Crystal, Space group, Functional, Remark, Result
ordered MgGeP0.5Sb1.5, C2, PBEsol, -, mh* (harmonic average over directions) 0.116 m_0; isotropic shear modulus μ (Hill approximation) 19.49 GPa; Young's modulus E in the Hill approximation 51.49 GPa; maximum phonon frequency at Γ (simulation cell) 349.0 cm⁻¹; Poisson's ratio (Hill) 0.321; longitudinal wave velocity of the polycrystalline aggregate 4.144 km s⁻¹
rock salt AlN, -, PBEsol, -, mh* (harmonic average over directions) 0.572 m_0
Y4N2BrCl5, Cm, PBEsol, -, mh* (harmonic average over directions) 2.348 m_0; mixing enthalpy with respect to C2/m Y2NCl3 and C2/m Y2NBr3 -2.117 meV/atom
Sn2GeSi, P21/m, r2SCAN, doubtful: the gap is so narrow that the bands may be inverted, mh* (harmonic average over directions) 0.052 m_0
CaO3, Aea2, BEEF-vdW, -, mh* (harmonic average over directions) 2.131 m_0
Na2HOBr, P21/m, r2SCAN, doubtful, mh* (harmonic average over directions) 0.984 m_0
Cd2Si2As3P, C2, r2SCAN, -, mh* (harmonic average over directions) 0.195 m_0; maximum phonon frequency at Γ (simulation cell) 451.4 cm⁻¹; mixing enthalpy with respect to I-42d CdSiP2 and I-42d CdSiAs2 2.892 meV/atom
TlCuBiCl6, C2, r2SCAN+rVV10, -, mh* (harmonic average over directions) 1.649 m_0; largest local spin magnetic moment μ_spin 0.578 μB